Calculated properties

We ran WC on substitutional As on the Te site (As_Te) (next to 1 Cd, 2 Mg and 1 Zn) in MgCdZn2Te4 (Pm, #6) (doped with 6.25% arsenic) (remark: doubtful) and found that its net spin moment of the cell is 0.484 μB and its largest spin moment on one atom is 0.139 μB.
We ran MS-PBEl on Os substituting for Fe in HfCrFeAl (F-43m) (1 in 8) (remark: doubtful) and found that its net spin moment of the cell is 24 μB and its largest spin moment on one atom is 3.228 μB.
When substitutional Hf on the In site (Hf_In) in InVO4-V (1/4 substitution) is calculated with TM, the net spin moment of the cell is 1 μB and the largest spin moment on one atom is 0.707 μB.
When a neutral S-site vacancy (V_S) (site 1 of 8) in TiSn3S8 (P3m1, #156) (48-atom simulation cell) is calculated with rVV10 (remark: doubtful: the moment doesn't fit the electron count, so bands are partly filled on this k-mesh), the net spin moment of the cell is 1.778 μB and the largest spin moment on one atom is 0.467 μB.
We ran DFT (PBEsol) on substitutional Cr on the Si site (Cr_Si) in Zn2SiO4-II (1/4 substitution) and found that its net spin moment of the cell is 2 μB and its largest spin moment on one atom is 1.544 μB.
When Ta substituting for Hf in MnHfF6 (Fm-3m) (1 in 4) is calculated with DFT (PBEsol), the net spin moment of the cell is 19 μB and the largest spin moment on one atom is 4.366 μB.
When substitutional Sb on the Si site (Sb_Si) (site 4 of 4) in SiO2 (C2, #5) (doped with 5% antimony) is calculated with r2SCAN meta-GGA, the net spin moment of the cell is 1 μB and the largest spin moment on one atom is 0.214 μB.
When Sb substituting for Sn in SnS2 (I-42d) (1 in 10) is calculated with LAK, the net spin moment of the cell is 1 μB and the largest spin moment on one atom is 0.138 μB.
We ran SCAN on a neutral Al-site vacancy (V_Al) (next to 4 P) in GaAl5P3Sb3 (Pmm2, #25) (24-atom simulation cell) (remark: doubtful: the moment doesn't fit the electron count, so bands are partly filled on this k-mesh) and found that its net spin moment of the cell is 2.111 μB and its largest spin moment on one atom is 0.276 μB.
When a neutral Ta-on-Al antisite (site 1 of 2) in Al2TaNbO8 (C2) (24-atom cell) is calculated with DFT (PBEsol) (remark: doubtful), the net spin moment of the cell is 0.500 μB and the largest spin moment on one atom is 0.396 μB.
When a neutral Se antisite on the Na site (Se_Na) (site 1 of 4) in Na4MgSi2Se6 (C2, #5) (26-atom simulation cell) is calculated with DFT-LDA, the net spin moment of the cell is 1 μB and the largest spin moment on one atom is 0.563 μB.
When a neutral Sb antisite on the Ga site (Sb_Ga) (site 1 of 3) in InGa3Sb4 (Pm, #6) (32-atom simulation cell) is calculated with r2SCAN meta-GGA, the net spin moment of the cell is 0.000 μB and the largest spin moment on one atom is 0.000 μB.